Computed values

| Compound | Space group | System | Theory | Result |
|---|---|---|---|---|
| monoclinic BiPt₂BaSb | P2₁/m, monoclinic | - | DFT-PBEsol | V/N 24.6 Å³ per atom |
| orthorhombic MoAsP | Pmc2₁, orthorhombic | 1 + 1 superlattice | DFT-PBEsol | E_form -0.42 eV per atom |
| Sc2Ir4SnGe | P4/mmm | 1 + 1 superlattice | DFT (r2SCAN) | V/N 15.8 Å³ per atom |
| orthorhombic AgKBr₂ | Pmmm, orthorhombic | 3 + 3 superlattice | DFT-PBEsol | electron effective mass m* 0.30 m₀ |